Computed values

When Zn2Zr3HfN2 (space group Cm) is calculated with BEEF-vdW (remark: doubtful: it includes the strain energy of another functional's geometry), the mixing energy relative to Hf2ZnN and Zr2ZnN in the R-3m structure is 0.427 meV per atom.